Simulation summary

## LuGaF6 in Fm-3m
DFT-r2SCAN results
distance to the next valence band: 0.00 eV

## POCl2F in P21/c
r²SCAN+rVV10 results
distance to the next valence band: 0.00 eV

## MgH2Se2O8 in P21/c
DFT-r2SCAN results
distance to the next valence band: 0.00 eV

## Cs2LiLuCl6 in Fm-3m
r²SCAN+rVV10 results
distance to the next valence band: 0.00 eV

## CsCu2NbTe4 in Pna21
r²SCAN+rVV10 results
distance to the next valence band: 0.00 eV

## LaMgAl11O19 in P63mc
DFT-r2SCAN results
distance to the next valence band: 0.01 eV

## BaSrTe2 in R-3m
r²SCAN+rVV10 results
distance to the next valence band: 0.00 eV

## Ca4GeSe5 in I4
r²SCAN+rVV10 results
distance to the next valence band: 0.97 eV

## Li2SmHoTe4 in P2/m
r²SCAN+rVV10 results
distance to the next valence band: 0.01 eV

## KLiCdS2 in C2/m
r²SCAN+rVV10 results
distance to the next valence band: 0.00 eV

## NHS2O4Cl2 in P21/c
r²SCAN+rVV10 results
distance to the next valence band: 0.00 eV

## Zn2PtO4 in P4322
DFT-r2SCAN results
distance to the next valence band: 0.00 eV

## PtSnSe in Pca21
DFT-r2SCAN results
distance to the next valence band: 0.25 eV

## Na2ClF in P4/nmm
DFT-r2SCAN results
distance to the next valence band: 0.00 eV

## CsMgVO4 in P21/m
DFT-r2SCAN results
distance to the next valence band: 0.03 eV

## Er2P3N7 in P-421m
DFT-r2SCAN results
distance to the next valence band: 0.00 eV

## (C4H10N2)(C6H6O2) in P-1
r²SCAN+rVV10 results
distance to the next valence band: 0.60 eV

## Rb2HgGeBr6 in R-3
r²SCAN+rVV10 results
distance to the next valence band: 1.25 eV

## RbInP2S7 in C2
r²SCAN+rVV10 results
distance to the next valence band: 0.22 eV

## CsVH2Cl8 in C2/m
r²SCAN+rVV10 results
distance to the next valence band: 0.06 eV

## AgC12N2H8Cl in C2
r²SCAN+rVV10 results
distance to the next valence band: 0.69 eV

## C15H11NO3 in P-1
r²SCAN+rVV10 results
distance to the next valence band: 0.06 eV

## Mo(PO4)2 in P-3m1
r²SCAN+rVV10 results
distance to the next valence band: 0.00 eV

## SrCaNF in R3m
DFT-r2SCAN results
distance to the next valence band: 0.00 eV